DFT results

In the lab, TeSeO4 (Cc) shows a density of 4.927 g/cm³ (X-ray diffraction). Within r2SCAN+rVV10, TeSeO4 (space group Pmmn, No. 59) is found to have a density of 4.84 g/cm^3.
C26H36N2O4 (space group P-1) was studied in r2SCAN+rVV10, where its density equals 1.32 g/cm^3.
Within r²SCAN, YCoSn (space group P-62m) is found to have a density of 7.31 g/cm^3.
Within r²SCAN, V2CoPt (space group P4/mmm, No. 123) is found to have a density of 11.5 g/cm^3.